crystal & symmetry & system & functional & remark & result \\
\hline
outward diffusion of O at the ferromagnetic Ni(111) surface & - & 2.1 O atoms/nm², from its most stable site 2.15 to 4.3 Å deep to that up to 2.15 Å deep & BEEF-vdW on rescaled rev-vdW-DF2 geometries & - & overall barrier height excluding zero-point energy 1.15 eV \\
Mn substituting for Al at the Σ3 (112)[1-10] symmetric tilt grain boundary in CsCl-type RuAl & - & 2.29 at/nm² of solute & LDA & the functionals differ on the solute's moment & local magnetic moment on the Mn solute 1.40 μ_B \\
InGaZnO4 with an amorphous structure & - & In atom (neighbours O at 2.16, 2.17, 2.18, 2.19, 2.21 and 2.21 Å; nearest metal Ga at 2.96 Å; 3.85 Å from the defect) at interstitial H (charge 0; as H on metal; nearest metals Zn at 1.8 Å, Zn at 2.3 Å, In at 3.2 Å, Ga at 3.2 Å and In at 3.3 Å) & r2SCAN & a learned potential made the glass; the structure isn't a minimum in HSE06; this form is never the stable one in HSE06 & integrated s spin density within the atom's PAW sphere -0.001 electrons; p-orbital spin population in the atom's PAW sphere -0.001 electrons; d spin density integrated over the atom's PAW sphere 0.000 electrons \\
one N atom replacing one O atom in amorphous In-Ga-Zn oxide (In:Ga:Zn atomic ratio 3:1:1) & - & charge -1, as a nitride ion, with N bonded to Zn at 1.87 Å, Zn at 1.92 Å, In at 2.08 Å, Zn at 2.11 Å & r2SCAN & a learned potential made the glass; in a larger cell the conduction band may take its electrons & highest defect-mode frequency in the harmonic, fixed-host approximation 667 cm-1; net charge on that N (Bader partitioning) -1.50 e \\
W-doped β-Ga2O3 (C2/m, 4.17% of Ga sites substituted, 1.6×10²¹ cm⁻³) & - & periodic supercell, dopant charge state q = 0, site next to 6 O, undoped r2SCAN cell parameters, site point group m, SOC not included & HSE06 on r2SCAN geometries & not checked against measurements; other states lie between the host-like edges & energy separation of filled and empty bands in the doped crystal at the calculated k-points 0.401 eV \\
amorphous Al2O3 with 7.2 OH per nm² & - & reaction [C4H12NSi]* + Mo(MeCp)(CO)2(NO) → [C4H12NSi]Mo(MeCp)(CO)(NO)* + CO (Mo(MeCp)(CO)2(NO) = dicarbonyl(methylcyclopentadienyl)(nitrosyl)molybdenum) at a full inhibitor layer of bis(dimethylamino)dimethylsilane (bound by SiMe2(NMe2)2 + H* → SiC4H12N* + C2H7N; 1.8 per nm²), less one molecule per cell,, 1.11 nm² cell & HSE06-D3(BJ)//r2SCAN+rVV10 & not checked against measurements; one patch of a glass that a learned potential made; the slab has a lower form & reaction energy with the products still adsorbed, referenced to the separated reactants 0.44 eV; ΔE, separated reactants → separated products 0.67 eV \\
gaseous InH(OH2) & - & name: aquahydridoindium & binary-encounter-Bethe (BEB) theory on Hartree-Fock orbitals with an ωB97M-V threshold & not checked against measurements & total EI cross section (50 eV) 7.19 Å²; total EI cross section (70 eV) 7.43 Å²; total EI cross section (100 eV) 7.18 Å²; total EI cross section (200 eV) 5.83 Å²; total EI cross section (500 eV) 3.58 Å²; total EI cross section (1000 eV) 2.23 Å² \\
NH2/NH-terminated a-Si3N4 (4.3 NH2 nm⁻², 4.3 NH nm⁻²) & - & F atom (in C4F5; bonded to C; F-C 1.37 Å; one of 3 alike) of reacted hexafluorobutadiene (split into C4F5 (on N) and F (on Si)), adsorbed at an areal density of 0.86/nm² & r2SCAN on r2SCAN+rVV10 geometries & one small patch, and a learned potential made the glass; the surface is metastable, as it has a lower form; other products may be lower; less sure, as electrons probably drifted into a level that the hole pulls down & final-state partial charge on F from Bader analysis, including the charge of the core hole 0.05 e; change in adsorbate Bader electron population from the ground state to the core-hole state (overestimates electron transfer) 0.19 \\
the reaction CH2N* → HCN* + H* on Al/Sc-terminated Al3Sc(111) & - & - & rev-vdW-DF2 & - & C–H distance in the transition state, breaking bond 1.59 angstrom; absolute value of the transition-state imaginary frequency, frozen slab 767 cm-1; Bader charge on the adsorbate in the transition state (net) -2.13 e; ZPE correction to the forward barrier -0.15 eV \\
an isolated pair of neutral Sn and Cs atoms & - & lowest electronic state found, spin-unrestricted & scalar-relativistic Hartree-Fock & unlike r2SCAN's & number of excess majority-spin electrons at a distance of 0.4 Å 3; number of excess majority-spin electrons at a distance of 0.6 Å 1; number of excess majority-spin electrons at a distance of 0.7 Å 3 \\
electron-impact cleavage of gaseous [GaBr3]2 into the monomer cation GaBr3⁺, a neutral GaBr3 monomer and 2 outgoing electrons & - & - & ωB97M-V//ωB97X-D3(BJ) & not checked against measurements & thermodynamic threshold (T = 0 K) 11.28 eV \\
first intermediate in the aqueous cleavage of the Ge-O bond of Ge(OH)3-OGeH3 (a cluster model of GeO2) by water & - & 3 further explicit waters, in pure water, associative path; at this point: adduct & ωB97M-V/SMD//B3LYP-D4 & - & WBI(Ge–O_leaving) 0.73; central Ge atomic charge (IAO) 1.73 e; IAO charge on the leaving O -0.92 e \\
the gas-phase protolysis InF3 + HCl → InClF2 + HF & - & - & PBE0-D3(BJ)//ωB97X-D3(BJ) & - & ΔH of reaction at 298 K -64.3 kJ mol⁻¹ \\
CH3N(CH3)CH2C(CH3)O on the Ni/Si-terminated (111) surface of NiSi & - & - & optB88-vdW//rev-vdW-DF2 & the same calculation in rev-vdW-DF2 missed its lab check & adsorption energy (negative values indicate binding) -2.80 eV; formation energy referenced to gas-phase CH4, H2O, NH3 and H2 2.54 eV \\
gas-phase dissociative ionization e⁻ + InF3(SMe2) → InF2(SMe2)⁺ + F + 2 e⁻ & - & - & r2SCAN-D4//ωB97X-D3(BJ) & not checked against measurements & thermodynamic threshold (T = 0 K) 11.94 eV \\
an isolated pair of neutral Ti and I atoms & - & lowest electronic state found & scalar-relativistic r2SCAN & - & E(next) − E(lowest) for the electron configurations found at R = 0.25 Å 0.55 eV; E(next) − E(lowest) for the electron configurations found at R = 0.3 Å 0.87 eV; E(next) − E(lowest) for the electron configurations found at R = 0.35 Å 0.82 eV; E(next) − E(lowest) for the electron configurations found at R = 0.4 Å 0.10 eV; E(next) − E(lowest) for the electron configurations found at R = 0.6 Å 0.52 eV; E(next) − E(lowest) for the electron configurations found at R = 0.7 Å 0.45 eV \\
gaseous SiOClBr & - & name: bromochlorooxosilicon & ωB97M-V without VV10//ωB97X-D3(BJ) & not checked against measurements & mean static electronic polarizability volume α′ 9.05 Å³ \\
amorphous InGaZnO_x (In/Ga/Zn molar ratio 2/1/2) & - & H atom (neighbours Zn at 1.61 Å (which has 2 O), In at 1.83 Å (4 O); nearest O at 2.48 and 2.81 Å) at an O vacancy holding one H (charge 0; as H on metal; the missing O was bonded to 2 In and 1 Zn; nearest metals Zn at 1.8 Å, In at 2.1 Å, In at 2.4 Å, Zn at 2.9 Å and Ga at 3.6 Å) & HSE06 on r2SCAN geometries & a learned potential made the glass; this form is never the stable one in HSE06 & integrated s spin density within the atom's PAW sphere 0.016 electrons \\
gas-phase reaction Al(NMe2)2(OH) → Al(NMe2)(OH) + NMe2 & - & - & CCSD(T)//PBE0-D3(BJ) & not checked against measurements & ΔH_diss(298 K) of the bond 381.9 kJ mol⁻¹ \\
C dangling bond (three Si back bonds) near the interface of SiO2 with the polar faces of 4H-SiC & - & 0.8 Å into the 4H-SiC from interface 2, the C face, (000-1), of 4H-SiC against SiO2, total charge 0, reaction: C• + H2 → C-H + H & LC-ωPBE + transition-state theory with a kT/h prefactor & one path at one site in one model; the same calculation in HSE06 missed its lab check & lg(k_f/s⁻¹), ZPE-corrected, at 125 °C 4.1; lg(k_f/s⁻¹), ZPE-corrected, at 400 °C 8.0; log10 of the ZPE-corrected reverse rate constant in s⁻¹ at 125 °C 4.1; log10 of the ZPE-corrected reverse rate constant in s⁻¹ at 400 °C 8.0 \\
polar orthorhombic (Pca21) Hf0.5Zr0.5O2 with Sm on 6.25% of the cation sites and compensating vacancies on 1.56% of the O sites & - & stress-free, one quasi-random Hf15Zr15Sm2O63 cell, uniform polarization reversal through the tetragonal structure & r2SCAN+rVV10 & not checked against measurements; the tetragonal structure is distorted & transition-state energy for polarization switching, relative to the initial polar state 53.1 meV per formula unit; energy difference between the reversed and initial states at fixed dopant positions 27.2 meV per formula unit; spontaneous polarization P_s (half the switched charge along c) 48.4 μC/cm² \\
gaseous Zr(CH2Ph)Cl3 & - & name: (benzyl)trichlorozirconium & binary-encounter-Bethe (BEB) theory on Hartree-Fock orbitals with an ωB97M-V threshold & not checked against measurements; Hartree-Fock's electronic state may differ from DFT's & Maxwellian EII rate coefficient at kT_e = 2 eV 6.7e-16 m³/s; Maxwellian EII rate coefficient at kT_e = 3 eV 5.4e-15 m³/s; Maxwellian EII rate coefficient at kT_e = 5 eV 3.5e-14 m³/s; Maxwellian EII rate coefficient at kT_e = 10 eV 1.9e-13 m³/s \\
amorphous InGaZnO_x (In/Ga/Zn molar ratio 1/3/2) & - & O atom (bonded to 2 Ga and 1 Zn; to 2 Ga and 2 Zn without the defect; 2.54 Å from the defect) at interstitial H (charge -1; as H on metal; nearest metals Ga at 1.6 Å, Ga at 2.4 Å, Zn at 2.4 Å, Ga at 2.8 Å and Zn at 2.9 Å) & r2SCAN & such values missed their lab check; a learned potential made the glass; usually not the lowest form at this charge; includes a lasting rearrangement of the glass & ¹⁷O quadrupolar coupling constant C_Q 5.39 MHz; electric field gradient asymmetry parameter 0.59 \\
reactant complex of the gas-phase ligand exchange Cu(acac)2 + AlCl3 → Cu(acac)Cl + Al(acac)Cl2 & - & doublet; acac: acetylacetonate & PW6B95-D3(BJ)//ωB97X-D3(BJ) & not checked against measurements & enthalpy relative to the separated reactants at 298 K -164.2 kJ mol⁻¹ \\
transition structure for the gas-phase conversion of Si(CH3)3(OCH3) and C6H5OH into Si(CH3)3(OC6H5) and CH3OH & - & singlet path; second reactant: a molecular model of a phenolic hydroxyl; surface modeled: an oxidised carbon mask, or a resist & ωB97X-D3(BJ) & - & forming H–O bond length 1.03 angstrom; H–O Mayer bond order (forming bond) 0.75 \\
Ge4Se3S & P-1 & C on the Ge site (C_Ge), chemically ordered alloy, 2i site, 3 Se neighbors, mean bond length 2.55 Å & r2SCAN+rVV10 & - & unpaired electron count at charge +2 0.0; unpaired electron count at charge +1 1; unpaired electron count at charge 0 0.0; C site-projected magnetic moment inside the PAW augmentation sphere, defect charge +1 0.35 μ_B \\
Ti-doped t-Hf0.5Zr0.5O2 (P42/nmc, 6.25% Ti on cation sites) & - & epitaxially strained to the (111) plane of the polar phase at 0% biaxial strain, in its own lowest-energy orientation, single Hf15Zr15Ti2O64 SQS & PBEsol & not checked against measurements & min(a_pc, b_pc, c_pc) 5.062 angstrom; length of the middle pseudocubic axis 5.066 angstrom; longest pseudocubic lattice parameter 5.193 angstrom \\
cleavage of the Si–O bond by H2O2 (O–O bond retained) in water for the Si(OH)3-OSiH3 cluster model of SiO2 & - & 1 M etchant, 3 more waters treated explicitly, associative channel & r2SCAN-D4/SMD//B3LYP-D4 & this method missed its lab check; in ωB97M-V/SMD it lies below a neighboring minimum, so is no barrier from that side & ΔG‡(TS1) vs. separated reactants (Si–O formation + H transfer, 25 °C) 54.6 kJ mol⁻¹ \\
the gas-phase dissociative ionization e⁻ + Al2Me6 → AlMe3⁺ + AlMe3 + 2 e⁻ & - & - & CCSD(T)//ωB97X-D3(BJ) & not checked against measurements & thermodynamic threshold (T = 0 K) 9.81 eV \\
reaction TaCp(CO)4(g) + 2 SiH3CH3(g) → TaSi2(s) + 7/3 CH3CCH(g) + 4 CO(g) + 23/6 H2(g) & - & - & ωB97M-V with measured sublimation enthalpies and rev-vdW-DF2's formation energy of the solid & this method missed its lab check & ΔH(298 K) of reaction 4.79 eV \\
theta-TaN & - & interstitial B diffusion, path: the lowest for long-range travel within one plane & r2SCAN & a rival form or path lies close; not checked against measurements & lowest eigenvalue of the saddle-point elastic dipole tensor relative to the orientation-averaged ground state (positive for lattice expansion) -22.5 eV; intermediate principal value of the saddle-point elastic dipole tensor relative to the orientation-averaged ground state (positive = expansive) -3.2 eV; largest principal value of the saddle-point elastic dipole tensor relative to the orientationally averaged ground-state dipole tensor (positive for lattice expansion) 7.0 eV \\
a-InGaO (In:Ga = 1:2) & - & O atom (neighbours Ga at 1.96 Å (which has 4 O), Ga at 2.01 Å (5 O), In at 2.14 Å (6 O), In at 2.48 Å (6 O); 2.43 Å from the defect) at an O vacancy (charge +1; the missing O was bonded to 3 Ga; nearest metals Ga at 1.6 Å, Ga at 1.9 Å, Ga at 2.2 Å, In at 3.2 Å and Ga at 3.7 Å) & HSE06 on r2SCAN geometries & not checked against measurements; a learned potential made the glass; this form is never the stable one in HSE06 & ¹⁷O Fermi contact term -57.7 MHz; smallest-magnitude principal value of the ¹⁷O hyperfine tensor -50.2 MHz; principal ¹⁷O HFCC (middle in magnitude) -50.5 MHz; ¹⁷O HFC tensor principal value of greatest magnitude -72.5 MHz \\